DFT results

We ran DFT (LDA) on Ga₃CuIr₄ (space group Fmmm, No. 69) and found that its calculated band gap is 0.0 eV.
When RbCO (space group Fmmm, No. 69) is calculated with DFT (LDA), the calculated band gap is 1.9 eV.
When a (101)-oriented surface of CuTiGeSi (space group P4/nmm, No. 129) (10.0 Å thin film) is calculated with BEEF-vdW, the calculated band gap is 0.0 eV.
We ran HISS on Mo₃V₂Nb₄ (space group P-3m1, No. 164) and found that its calculated band gap is 0.0 eV.